Within r²SCAN, CaPd3Cu2 (P6/mmm) is found to have a formation energy of -0.37 eV atom⁻¹.